1. MnWTa2 (space group #225), (110) facet, film thickness 8.8 Å: PBEsol+DMFT largest lasting moment of a d shell in the paramagnet 1.636 μB, largest instantaneous moment of a d shell 2.574 μB, mass enhancement of the quasiparticles 1.717
2. WV (space group #65): PBEsol+DMFT largest lasting moment of a d shell in the paramagnet 0.202 μB, largest instantaneous moment of a d shell 1.837 μB, mass enhancement of the quasiparticles 1.194